Compound & Space group & Case & Functional & Result \\
\hline
α-Al2O3 & R-3c, #167 & defect pair of a zinc-on-aluminum substitution and a lanthanum-on-aluminum substitution (Zn_Al–La_Al), charge 0, spin 1/2, about C1 symmetry, nucleus: Al with 6 O at 1.85 to 1.96 Å, 1.9 Å from the atom with the most spin & DFT-HSE06 & quadrupole coupling constant CQ(²⁷Al) 3.35 MHz; asymmetry of the EFG tensor 0.72; atomic spin population (Voronoi partitioning) 0.001 electrons; PAW-sphere s spin population of the atom -0.001 electrons; d contribution to the site's PAW-sphere spin magnetisation 0.002 electrons \\
AlN (aluminum nitride) & - & chromium-on-aluminum substitution (Cr_Al), charge +1, spin 1, about C3v symmetry, nucleus: Al with 4 N at 1.87 to 1.94 Å, 3.07 Å from the atom with the most spin, mean of 3 alike & r2SCAN on HSE06 geometries & quadrupole coupling constant CQ(²⁷Al) 6.17 MHz; atomic spin population (Voronoi partitioning) 0.006 electrons \\